First-principles data

- a free-standing (100) film of 8 cation layers cut from rock salt (Fm-3m) AlN, 2×2 cell, with 2 HF taken up on each face per 32 Å² cell: r2SCAN+rVV10 (remark: not checked against measurements; it may have no barrier to the lower form; only metastable) E_surf (mean of both faces, relative to the crystal and free HF at 0 K) 0.2 J/m², E − E(bulk P63mc wurtzite + free HF) at 0 K 318.3 meV per cation, adsorption energy per HF relative to the bare film (negative if favorable) -1.605 eV, E_rel with respect to the lowest minimum located for this film 220 meV per cation
- a free-standing (10-10) film of 7 cation layers cut from α (corundum, R-3c) Ga2O3, indexed on a 5.0 × 5.0 × 13.4 Å cell, bare: r2SCAN+rVV10 (remark: not checked against measurements; it may have no barrier to the lower form; only metastable) E_surf (mean of both faces) 2.0 J/m², energy with respect to the bulk β phase (space group C2/m) 602.6 meV per cation, E_rel with respect to the lowest minimum located for this film 17 meV per cation, absolute vacuum-level difference between the two surfaces 0.00 eV
- Co (space group P63/mmc), (30-34) surface, unreconstructed, terrace ending in a close pair of planes, vicinal to (10-11), lowest-energy edge termination in PBEsol, whose least coordinated atom is Co with 7 neighbours: RPBE on rescaled PBEsol geometries (remark: not checked against measurements) E_surf 2.2 J/m² [measured: Co (phase not stated): mean surface energy 1.95 J/m² (at melting point)]
- 9-cation-layer free-standing (110) slab of NaCl-type GaN (Fm-3m), no adsorbates: r2SCAN+rVV10 (remark: not checked against measurements; unsure, as the film's gap is nearly or fully closed in r2SCAN+rVV10; it may have no barrier to the lower form; only metastable) E_surf (mean of both faces) 2.4 J/m², excess energy over wurtzite bulk (P63mc) 1281.9 meV per cation, E_rel with respect to the lowest minimum located for this film 318 meV per cation, absolute vacuum-level difference between the two surfaces 0.02 eV